At the TASK on r2SCAN geometries level, ZnSe (F-43m) at 6.25% Cu occupancy of the Zn site (1.4×10²¹ Cu atoms per cm³) (regularly spaced neutral dopants, constrained to the pristine r2SCAN cell, no SO coupling) (remark: not checked against measurements; its carriers are neither clearly free nor bound; the valence band edge is ill-defined) shows a computed mean energy of the minority-spin Cu d level in the gap (above the valence band edge) of 0.080 eV, a computed bottom of the minority-spin Cu d level in the gap (above the valence band edge) of -0.10 eV, a computed top of the minority-spin Cu d level in the gap (above the valence band edge) of 0.360 eV, a filling of the minority-spin Cu d level in the gap of 74 % and a share on Cu of the minority-spin Cu d level in the gap of 53 %.